Simulation summary

monoclinic Li$_{2}$CO$_{3}$, (001) surface, slab thickness = 11.2 Å | r2SCAN | ionisation energy: 6.47 eV
In4GaPAs4 (R3m) | SevenNet-l3i5 (machine-learned potential) | ΔE$_{f}$: -0.25 eV per atom